We ran rev-vdW-DF2 on Al(CH3)2Cp adsorbed on Al/Cu-terminated θ-CuAl2(101) (remark: this method missed its lab check on binding energies) and found that its adsorption free energy in the harmonic approximation at 200 °C and 10 Pa is 0.13 eV, its adsorption free energy in the harmonic approximation at 300 °C and 10 Pa is 0.40 eV and its adsorption free energy in the harmonic approximation at 400 °C and 10 Pa is 0.68 eV.